Simulation summary

Task: estimate the DD-RSH-CAM result for Be2NiO3 (P42/mmc).
Answer: calculated E$_{g}$^dir − E$_{g}$ (DD-RSH-CAM) 0.00 eV

Task: estimate the DD-RSH-CAM with spin-orbit coupling result for Hf$_{3}$TeS$_{5}$ (#157).
Answer: calculated E$_{g}$^dir − E$_{g}$ (DD-RSH-CAM) 0.58 eV

Task: estimate the DD-RSH-CAM result for clinopyroxene-type LiVO$_{3}$.
Answer: calculated E$_{g}$^dir − E$_{g}$ (DD-RSH-CAM) 0.12 eV

Q: What does DD-RSH-CAM with spin-orbit coupling give for MgGeP2 (P-4m2)?
A: The calculated E$_{g}$^dir − E$_{g}$ (DD-RSH-CAM) is 0.00 eV.